AgAu (space group Pmma) by GGA-PBEsol => volume 16.8 Å³ per atom
R-diniobium pentoxide, +2% biaxial strain parallel to (010), zero out-of-plane strain by HSE06 => computed band gap 3.98 eV; vs experiment: unstrained Nb2O5 (phase not stated): band gap 3.4 eV (approximate)
beta-gallium monosulfide (space group P6$_3$/mmc), strained +4.5% in shear between [11$\bar{2}$0] and [1$\bar{1}$00] by rev-vdW-DF2 => electron effective mass 0.40 electron masses
NbPtS$_2$Se$_2$ (space group Cm) by rev-vdW-DF2 => formation energy -0.65 eV per atom
BaPbZn$_2$O$_2$S$_2$ (space group P3m1) by rev-vdW-DF2 (remark: doubtful) => mean distance from the Ba site to its 3 nearest neighbours 2.468 Å
CaZrN$_2$O$_8$ (space group P$\bar{3}$) by GGA-PBEsol (remark: doubtful) => hole mass (harmonic mean over directions) 1.798 m_e
Sn$_2$TeSe (space group P$\bar{6}$m2) by HSE06 (remark: doubtful: it includes the strain energy of another functional's geometry) => formation energy -0.26 eV per atom
LiLuNiSn (space group F$\bar{4}$3m) by LDA => electron effective mass 0.72 electron masses
NaCrHfO$_4$ (space group Pmc2$_1$) by PBE+U => formation energy -2.98 eV per atom
W$_2$Mo$_5$ (space group I4/mmm) by r2SCAN+SOC => density of states within about 0.2 eV of the Fermi level 0.518 states/eV per atom
Mn$_3$Pt$_2$Fe$_3$ (space group R$\bar{3}$m), at a pressure of 3 GPa by GGA-PBEsol (remark: not the ground state) => lattice constant a 4.114 Å, lattice constant c 20.36 Å, density 12.06 g/cm³, mean distance to the nearest neighbour 2.517 Å, shortest distance from Fe to its first shell of neighbours 2.517 Å, longest distance from Fe to its first shell of neighbours 2.568 Å
RuGe$_3$O$_8$ (space group Immm), with the lattice vectors of RuIr$_3$O$_8$ by GGA-PBEsol => computed band gap 0.00 eV